Computed values

optB88-vdW//rev-vdW-DF2 gives Ir(C2H4)2Cp adsorbed on Ir(211) precovered with 7.7 O per nm² (1.82 nm² of surface per periodic cell) (remark: the same calculation in rev-vdW-DF2 missed its lab check on clean surfaces) a formation energy (against Ir(C2H4)2Cp(g)) of -2.19 eV.
HISS gives interstitial N near the interface of SiO2 on Si3N4 (1.2 Å into the amorphous SiO2 from interface 1, bonded to 1 N at charge +3, bonded to 3 Si at charge -3, Fermi level at the VBM of amorphous Si3N4, against N2 molecules) (remark: one site in one model; includes a wider rearrangement of the stack; the defect moves or rebonds away from this site; not checked against measurements) a formation energy (charge -2) of 9.13 eV.
optB88-vdW//rev-vdW-DF2 predicts that Al(CH$_3$)$_2$* on Al/Cu-terminated η2-CuAl(001), Miller indices in the b < c < a setting (remark: the same calculation in rev-vdW-DF2 missed its lab check) has a formation energy (against Al(s), CH4(g) and H2(g)) of 0.32 eV.
rev-vdW-DF2 predicts that CN on Al/Co-terminated CoAl(110) with 6.6 preadsorbed AlCl per nm² (0.91 nm² of surface per periodic cell) (remark: this method missed its lab check on clean surfaces; an adsorbed state may be short-lived) has a formation energy (against CH4(g), NH3(g) and H2(g)) of 1.88 eV and a change in adsorption energy from the clean surface (positive if weaker) of 0.25 eV.
r2SCAN predicts that interstitial C near the SiO$_2$ interfaces with the +c and −c polar faces of 4H-SiC (interface model 3) (1.5 Å into the 4H-SiC from interface 1, the Si face, (0001), of 4H-SiC against SiO2, bonded to 2 C + 1 Si at charge +2, bonded to 1 C + 3 Si at charge -2, Fermi level at the VBM of 4H-SiC, against graphite) (remark: one site in one model; the defect moves or rebonds away from this site; its depth differs with its charge; not checked against measurements) has a formation energy (charge +1) of 3.57 eV.
r2SCAN+rVV10//rev-vdW-DF2 gives O adatom on Rh(211) with a preadsorbed methylcyclopentadienyl coverage of 1.7 nm⁻² (1.78 nm² of surface per periodic cell) (remark: the same calculation in rev-vdW-DF2 missed its lab check on clean surfaces; the layer has a lower arrangement that the search missed; the slab's lower magnetic state isn't used) a formation energy (against H2O(g) and H2(g)) of 0.06 eV.
r2SCAN predicts that N-on-O substitutional defect near the amorphous SiO$_2$/amorphous InGaZnO$_4$ heterointerface (2.5 Å into the amorphous InGaZnO4 from interface 1, at a site bonded to 1 Ga + 1 In + 1 Zn, Fermi level at the VBM of amorphous InGaZnO4, against N2 molecules and O2 molecules) (remark: one site in one model; includes a wider rearrangement of the stack; not converged with the cell's size; an unsure charge correction; its depth differs with its charge; not checked against measurements) has a formation energy (charge +5) of 0.46 eV.
rev-vdW-DF2 gives CH$_2$CH$_2$I on I-precovered Mo(110) (5.3 I/nm²) (1.12 nm² of surface per periodic cell) (remark: this method missed its lab check on clean surfaces; the layer rearranges into a higher form than its reference, and a lower one may exist) a formation energy (against CH4(g), HI(g) and H2(g)) of 1.49 eV.
r2SCAN gives interstitial H near the interface of HfO2 on GaAs(110) (6.2 Å into the GaAs from interface 2, the lower (110) face of GaAs against HfO2, bonded to 1 As + 1 Ga at charge +1, bonded to 1 Ga at charge -1, Fermi level at the VBM of GaAs, against H2 molecules) (remark: one site in one model; not checked against measurements) a formation energy (charge 0) of 1.94 eV and a formation energy (charge -1) of 2.14 eV.
HSE06 (relaxed in HSE06) gives interstitial O in amorphous In-Ga oxide (In:Ga = 2:1) (at a site where it rests at charge 0 as a peroxide ion, with O bonded to Ga at 2.14 Å, In at 2.24 Å, In at 2.44 Å, and O bonded to Ga at 2.05 Å, In at 2.23 Å, In at 2.40 Å, In at 2.63 Å, Fermi level at the conduction band minimum, against ½O2) (remark: a learned potential made the glass; not checked against measurements, and a related check on crystals missed; one site in one model) a formation energy (charge -2) of -1.42 eV.
optB88-vdW//rev-vdW-DF2 gives atomic H adsorbed on Ru(10-15) precovered with 1.2 cymene per nm² (1.69 nm² cell, cymene: p-cymene) (remark: the same calculation in rev-vdW-DF2 missed its lab check on clean surfaces) a formation energy (against H2(g)) of -0.86 eV.
RPBE//rev-vdW-DF2 gives Cu(CH3CH(CH3)NC(CH3)NC(CH3)CH3) adsorbed on Al/Cu-terminated θ-CuAl2(101) (remark: the same calculation in rev-vdW-DF2 missed its lab check) a formation energy (against Cu(s), CH4(g), NH3(g) and H2(g)) of 8.90 eV.